Computed values

We ran optB88-vdW//r²SCAN+rVV10 on the reaction Ru(tmm)(CO)3 → Ru(tmm)(CO)2* + CO (Ru(tmm)(CO)3 = tricarbonyl(trimethylenemethane)ruthenium) at a full inhibitor layer of 3-hexyne (bound by hexyne + H* → C6H11*; 2.7 per nm²), less one molecule per cell, on amorphous WO3 with 4.1 OH/nm² (model of the native oxide on W) (1.46 nm² cell) (remark: not checked against measurements; one patch of a glass that a learned potential made) and found that its energy of the adsorbed products relative to the separated reactants is 0.61 eV and its overall energy change of reaction from isolated reactants to isolated products is 0.64 eV.
When the reaction Hf(MeCp)2Me2 → C14H19Hf* + H* (by C-H scission, with the H going to the surface's N; Hf(MeCp)2Me2 = dimethylbis(methylcyclopentadienyl)hafnium) on clean TiN (100) facet (1.78 nm² cell) is calculated with r²SCAN+rVV10 (remark: not checked against measurements), the energy of the adsorbed products relative to the separated reactants is -0.27 eV.
When the reaction [O]* + MoF6 → F* + [O]MoF5* at a full inhibitor layer of acetic acid (bound by AcOH → C2H3O* + O* + ½ H2; 3.9 per nm²) on bare Mo(110) (1.54 nm² cell) is calculated with r²SCAN+rVV10 (remark: not checked against measurements; other bonds change too), the energy of the adsorbed products relative to the separated reactants is -2.22 eV.
When the reaction C6H6O3P* + H* → PhPO3H2 at a full inhibitor layer of phenylphosphonic acid (bound by PhPO3H2 + OH* → PC6H5O3* + H* + H2O; 3.3 per nm²) on a-HfO2 with a surface OH coverage of 6.7 per nm² (1.19 nm² cell) is calculated with optB88-vdW//r²SCAN+rVV10 (remark: r2SCAN+rVV10 missed its lab check on layers' densities and losses; one patch of a glass that a learned potential made), the E_rxn, separated final state is 4.19 eV.
When the reaction Ru(acac)3 → Ru(acac)2* + acac* (Ru(acac)3 = tris(acetylacetonato)ruthenium) on bare cobalt(0001) (1.47 nm² cell) is calculated with optB88-vdW//r²SCAN+rVV10 (remark: not checked against measurements), the ΔE, separated reactants → adsorbed products, annealed surface is -2.79 eV.
We ran rev-vdW-DF2//r²SCAN+rVV10 on the reaction HfCl4 → HfCl3* + Cl* at a full inhibitor layer of octylphosphonic acid (bound by OctPO3H2 → PC8H18O3* + ½ H2; 5.4 per nm²), less one molecule per cell, on bare copper(111) (1.48 nm² cell) (remark: not checked against measurements; the inhibitors move aside, over an unknown barrier; the reference layer relaxed to a lower form) and found that its energy of the adsorbed products relative to the separated reactants is -0.64 eV.
When the reaction MoO2Cl2 → MoO2Cl2* (between the inhibitors) at a full inhibitor layer of 3-hexyne (bound by hexyne + H* → C6H11*; 2.8 per nm²), less one molecule per cell, on wz-CoO(0001) with 5.7 bridging OH nm⁻², as a model of the native oxide on cobalt (1.40 nm² cell) is calculated with optB88-vdW//r²SCAN+rVV10 (remark: not checked against measurements; a surface atom is drawn up, over an unknown barrier; the reference layer relaxed to a lower form; this method nearly closes the oxide's gap), the energy of the adsorbed products relative to the separated reactants is -2.08 eV.
When the reaction C8H18O3P* + H2O → OctPO3H2 + OH* at a full inhibitor layer of octylphosphonic acid (bound by OctPO3H2 + OH* → PC8H18O3* + H2O; 4.1 per nm²) on a-SiO2 with a surface OH coverage of 4.1 per nm² (1.45 nm² cell) is calculated with rev-vdW-DF2//r²SCAN+rVV10 (remark: r2SCAN+rVV10 missed its lab check on layers' densities and losses; one patch of a glass that a learned potential made; the reference surface relaxed to a lower form; the slab has a lower form), the energy of the adsorbed products relative to the separated reactants is -0.40 eV, the overall energy change of reaction from isolated reactants to isolated products is 0.90 eV and the desorption energy of the gaseous by-product is 1.30 eV.
We ran r²SCAN+rVV10 on the reaction Ru(PhEt)(Et-chd) → C16H21Ru* + H* (by C-H scission; Ru(PhEt)(Et-chd) = (1-ethyl-1,4-cyclohexadiene)(ethylbenzene)ruthenium) on OH-terminated a-MoO3 (4.1 OH/nm²) as a model for molybdenum native oxide (1.46 nm² cell) (remark: not checked against measurements; one patch of a glass that a learned potential made) and found that its energy of the adsorbed products relative to the separated reactants is -2.03 eV.
We ran r²SCAN+rVV10 on the reaction [C6H5S]* + HfCl4 → Cl* + [C6H5S]HfCl3* at a full inhibitor layer of benzenethiol (bound by PhSH → C6H5S* + ½ H2; 2.0 per nm²), less one molecule per cell, on bare W(110) (1.48 nm² cell) (remark: not checked against measurements) and found that its energy of the adsorbed products relative to the separated reactants is -2.39 eV.
When the reaction MoF6 → MoF5* + F* on H-passivated Ge(100)-2×1 with each dimer atom bonded to one H (1.28 nm² cell) is calculated with rev-vdW-DF2//r²SCAN+rVV10 (remark: not checked against measurements), the energy of the adsorbed products relative to the separated reactants is 1.07 eV.
When the reaction [C6H5N]H* + ZnEt2 → [C6H5N]ZnEt* + C2H6 (ZnEt2 = diethylzinc) at a full inhibitor layer of aniline (bound by aniline + OH* → C6H6N* + H2O; 4.5 per nm²), less one molecule per cell, on a-Al2O3 with a surface OH coverage of 7.2 per nm² (1.11 nm² cell) is calculated with r²SCAN+rVV10 (remark: not checked against measurements; one patch of a glass that a learned potential made; the slab has a lower form), the energy of the adsorbed products relative to the separated reactants is -0.97 eV.
When the reaction [C6H6N]* + Ru(tmm)(CO)3 → [C6H6N]Ru(tmm)(CO)2* + CO (Ru(tmm)(CO)3 = tricarbonyl(trimethylenemethane)ruthenium) at a full inhibitor layer of aniline (bound by aniline + OH* → C6H6N* + H2O; 4.3 per nm²), less one molecule per cell, on a-InGaZnO4 with a surface OH coverage of 6.9 per nm² (1.16 nm² cell) is calculated with optB88-vdW//r²SCAN+rVV10 (remark: not checked against measurements; a spectator ligand has slipped on or left its metal; one patch of a glass that a learned potential made; the slab has a lower form), the energy of the adsorbed products relative to the separated reactants is 2.25 eV and the overall energy change of reaction from isolated reactants to isolated products is 2.45 eV.
When the reaction F* + Hf(MeCp)2Me(OMe) → OMe* + Hf(MeCp)2MeF (Hf(MeCp)2Me(OMe) = methoxo(methyl)bis(methylcyclopentadienyl)hafnium) on amorphous Si3N4 with 4.3 F and 4.3 NH per nm² (1.16 nm² cell) is calculated with ωB97M-V//r²SCAN+rVV10 (remark: not checked against measurements; its edge-sharing tetrahedra may be unusually reactive; one patch of a glass that a learned potential made; the slab has a lower form), the energy of the adsorbed products relative to the separated reactants is -1.28 eV, the overall energy change of reaction from isolated reactants to isolated products is -0.31 eV and the desorption energy of the gaseous by-product is 0.97 eV.
We ran rev-vdW-DF2//r²SCAN+rVV10 on the reaction Si-H* + Hf(NEtMe)4 → Si-NEtMe* + HfH(NEtMe)3 (Hf(NEtMe)4 = tetrakis(ethylmethylamido)hafnium) on SiC (4H polytype, (0001) surface, one H bound to each top Si) (1.56 nm² cell) (remark: not checked against measurements; on the hexagonally stacked one of this polytype's two terraces; the gaseous product is hardly bound there) and found that its energy of the adsorbed products relative to the separated reactants is 1.86 eV.
We ran RPBE//r²SCAN+rVV10 on the reaction Ru(acac)3 → Ru(acac)2* + acac* (Ru(acac)3 = tris(acetylacetonato)ruthenium) on bare ruthenium(0001) (1.57 nm² cell) (remark: not checked against measurements) and found that its energy of the adsorbed products relative to the separated reactants is 0.52 eV.
We ran r²SCAN+rVV10 on the reaction C4H10O3P* + H2O → BuPO3H2 + OH* at a full inhibitor layer of butylphosphonic acid (bound by BuPO3H2 → PC4H10O3* + ½ H2; 4.8 per nm²) on bare Pt(111) (1.67 nm² cell) (remark: this method missed its lab check on layers' densities and losses) and found that its energy of the adsorbed products relative to the separated reactants is 0.68 eV.
When the reaction Ru(EtCp)2 → Ru(EtCp)* + EtCp* (Ru(EtCp)2 = bis(ethylcyclopentadienyl)ruthenium) at a full inhibitor layer of aniline (bound by aniline → C6H6N* + ½ H2; 3.0 per nm²) on bare rhodium(111) (0.99 nm² cell) is calculated with optB88-vdW//r²SCAN+rVV10 (remark: not checked against measurements; a product has no bond to the surface, and might desorb; its electronic state is in doubt; r2SCAN+rVV10's magnetism here may be an artefact; the inhibitors move aside, over an unknown barrier), the energy of the adsorbed products relative to the separated reactants is 1.21 eV.
When the reaction Ru(EtCp)2 → Ru(EtCp)* + EtCp* (with further changes of bonds, opening one of the surface's Si-Ge bonds; Ru(EtCp)2 = bis(ethylcyclopentadienyl)ruthenium) on Si0.5Ge0.5(100) with OH on each dimer's Si and H on its Ge, on alternate sides of the row (1.22 nm² cell) is calculated with HSE06-D3(BJ)//r²SCAN+rVV10 (remark: not checked against measurements; one random arrangement of the alloy), the energy of the adsorbed products relative to the separated reactants is 1.20 eV.
When the reaction Ru(Et-chd)* + H2 → Ru(H2)* + Et-chd (with the co-reactant's H-H bond parted) on amorphous Ta2O5 with 4.7 OH per nm², carrying the product of Ru(PhEt)(Et-chd) → RuC8H12* + C8H10* (and then C8H10 leaves to the gas) (1.27 nm² cell) is calculated with rev-vdW-DF2//r²SCAN+rVV10 (remark: not checked against measurements; one patch of a glass that a learned potential made; the precursor's own reaction is doubtful; the slab has a lower form), the overall energy change of reaction from isolated reactants to isolated products is 0.94 eV.
When the reaction Si-H* + HfCl4 → Si-Cl* + HfHCl3 on Si(110), with one H on each top Si atom (1.25 nm² cell) is calculated with optB88-vdW//r²SCAN+rVV10 (remark: not checked against measurements), the energy of the adsorbed products relative to the separated reactants is 0.59 eV, the overall energy change of reaction from isolated reactants to isolated products is 1.12 eV and the desorption energy of the gaseous by-product is 0.53 eV.